DFT results

formula, case, method, remark, result
β-Si3N4(0001) functionalized with NH2 at 6.0/nm² and NH at 6.0/nm², "band of the antisymmetric N-H stretch of weakly hydrogen-bonded NH2 bonded to Si (3 modes per cell) at the reacting site before the step N-H* + HfCp(NMe2)3 → N-Hf(C5H5)(NMe2)2* + HNMe2, 1.5 nm² cell", DFT (PBEsol), not checked against measurements, infrared band strength per cell for out-of-plane polarisation 23 km/mol
α-cristobalite SiO2(101) with 4.9 single silanols per nm², "band of the bend of CH bonded to two C and Ru (mixed with the C-C stretch of CH bonded to two C and Ru; the 4th highest in wavenumber of 5 such; 2 modes per cell) at the reacting site after the step O-H* + Ru(EtCp)(dmpd) → O-Ru(EtCp)* + Hdmpd (dmpd = 2,4-dimethylpentadienyl), 1.6 nm² cell", rev-vdW-DF2, not checked against measurements; the product may have lower forms, infrared band strength per cell for out-of-plane polarisation 15 km/mol
H-terminated Si(100)-(2×1) (one H per dimer atom), "band of the bend of SiH bonded to three Si (4 modes per cell) at the reacting site before the step Si-H* + HfBr4 → Si-HfBr3* + HBr, 1.2 nm² cell", DFT (PBEsol), not checked against measurements, infrared band strength per cell for out-of-plane polarisation 0.3 km/mol
clean (-111) facet of m-HfO2, "band of the skeletal bend at N bonded to two C and two Hf (mixed with the antisymmetric Hf-N stretch of N bonded to two C and two Hf; skeletal bend at Hf bonded to N and six O; the lower in wavenumber of 2 such; one mode per cell) at the reacting site after the step SiMe3(NMe2) → SiMe3* + NMe2*, 1.3 nm² cell", r²SCAN+rVV10, "not checked against measurements; the product may have lower forms; less sure, as it couples to atoms that were held", infrared band strength per cell for out-of-plane polarisation 5.8 km/mol
bare AlN(10-10), "band of the skeletal bend at Al bonded to four N (mixed with the rock of CH3 bonded to Al and Si; symmetric Si-C stretch of CH3 bonded to Si; the higher in wavenumber of 2 such; one mode per cell) at the reacting site after the step SiMe3(NMe2) → SiMe3* + NMe2*, 0.9 nm² cell", DFT (PBEsol), "not checked against measurements; the product may have lower forms; less sure, as it couples to atoms that were held", infrared band strength per cell for out-of-plane polarisation 0.0 km/mol
otherwise H-covered Ge(110), "band of the antisymmetric Si-H stretch of SiH3 bonded to Ge (2 modes per cell) at the reacting site after the step SiH4(g) → SiH3* + H* (at two bonded surface atoms (bare Ge and bare Ge)), 1.4 nm² cell", DFT (PBEsol), not checked against measurements; the product may have lower forms, infrared band strength per cell for out-of-plane polarisation 2.0 km/mol
hydroxylated α-Al2O3(0001) (15.3 bridging OH/nm²), "band of the O-H stretch of OH bonded to two Al (the higher in wavenumber of 2 such; 3 modes per cell) at the reacting site before the step O-H* + SiMe3Cl → O-SiMe3* + HCl, 1.4 nm² cell", DFT (PBEsol), not checked against measurements, infrared band strength per cell for out-of-plane polarisation 35 km/mol
clean Si0.25Ge0.75(001)-2×1, "band of the Si-Si stretch of SiH bonded to two Cl and Si (mixed with the motion of the slab's own bonds; symmetric Si-Cl stretch of Cl bonded to Si; one mode per cell) at the reacting site after the step SiH2Cl2(g) → SiHCl2* + H* (at the two atoms of one dimer (bare Si and bare Si)), 2.5 nm² cell", r²SCAN+rVV10, "not checked against measurements; this method's intensities are noisy on Si and Ge, and weak ones by twofold or more; the product may have lower forms", infrared band strength per cell for out-of-plane polarisation 5.3 km/mol
"hydroxylated wurtzite ZnO(0001), with 5.6 bridging OH per nm²", "band of the symmetric Si-C stretch of CH3 bonded to Si (one mode per cell) at the reacting site after the step O-H* + SiMe3(NMe2) → O-SiMe3* + HNMe2, 1.1 nm² cell", DFT (PBEsol), "not checked against measurements; the slab has an unscreened polarization field; the product may have lower forms; rough, from few k-points", IR intensity per cell summed over both in-plane directions 0.1 km/mol
uncovered (110) face of molybdenum, "band of the in-plane vibration of H bonded to three Mo (mixed with the up-and-down vibration of H bonded to three Mo; 2 modes per cell) at the reacting site after the step NH3 → NH2* + H* (NH3 dissociates at a bond to H), 1.1 nm² cell", r²SCAN+rVV10, not checked against measurements; the product may have lower forms, infrared band strength per cell for out-of-plane polarisation 0.4 km/mol
"hydroxylated hexagonal La2O3(0001), with 10.0 OH per nm²", "band of the bend of OH bonded to three La (mixed with the bend of OH bonded to two La; the 4th highest in wavenumber of 6 such; 5 modes per cell), 1.2 nm² cell", rev-vdW-DF2, not checked against measurements; one of several forms of this termination, infrared band strength per cell for out-of-plane polarisation 50 km/mol
"hydroxylated m-ZrO2(-111) with 2.3 terminal OH, 2.3 bridging OH and 2.3 adsorbed H2O per nm²", "band of the O-H stretch of hydrogen-bonded OH2 bonded to Zr (3 modes per cell), 1.3 nm² cell", r²SCAN+rVV10, not checked against measurements, infrared band strength per cell for out-of-plane polarisation 17 km/mol